First-principles data

| Compound | Space group | System | Theory | Remark | Compression modulus [GPa] |
|---|---|---|---|---|---|
| CoPtGeSi | No. 99 | - | HSE06 | doubtful: a missing or small moment may come from starting with too little spin, or none | 190 |
| HgCd3S3Te | R3m | - | PET-OMat-S (machine-learned potential) | - | 46 |
| SnHgCuAgS4 | No. 82 | - | PET-OMAD-S (machine-learned potential) | - | 65 |
| ordered Si0.5Ge0.5 | No. 187 | - | optB88-vdW | - | 71 |
| C50H48N6Se2 | P-1 | - | r²SCAN+D3(BJ) | - | 9 |
| LiCs2SbCl6 | No. 225 | - | HSE06 | - | 20 |
| CoTa2 | No. 140 | - | SevenNet-0 (machine-learned potential) | - | 233 |
| Ni4Au | No. 71 | - | EAM (force field) | - | 145 |
| Rb3KZn2Pb2 | Pm | on the lattice of Rb3KCd2Pb2 | PET-OMAD-S (machine-learned potential) | - | 8 |
| Mg2EuGe2 | No. 139 | - | PET-OMat-S (machine-learned potential) | - | 48 |
| Ga5P3Se3 | No. 25 | - | PET-MAD-S 1.6 (machine-learned potential) | - | 55 |
| Pb2IrLiO6 | No. 146 | - | r²SCAN | - | 69 |
| ZrTiSn2Se2 | P4mm | - | PET-MAD-S 1.6 (machine-learned potential) | - | 99 |
| ScTlF6 | No. 148 | - | r²SCAN | - | 15 |
| Pt6Fe5Mn | No. 65 | on the lattice of MnFe5Ni6 | r²SCAN | doubtful | 517 |
| Ac2NOCl | No. 156 | - | SevenNet-l3i5 (machine-learned potential) | - | 37 |
| GaLaB2O6 | No. 148 | - | r²SCAN | - | 162 |
| Bi3Sc4Se | No. 65 | - | PET-OMAD-S (machine-learned potential) | - | 69 |
| AgSc2CSn | No. 123 | on the lattice of MgSc2CSn | PBEsol | - | 101 |
| PtPdCo6Cr8 | No. 10 | on the lattice of Ti8Co6PdPt | PBEsol | - | 123 |
| In2Ni2Na | No. 12 | on the lattice of SrNi2In2 | r²SCAN | - | 36 |
| MoKCs2Br6 | No. 225 | - | HSE06 | - | 15 |
| ZnPd4Sr2Si3 | No. 115 | - | PBEsol | - | 105 |
| Mg3Cd3Se2Te4 | No. 8 | - | MACE-MPA-0 (machine-learned potential) | - | 35 |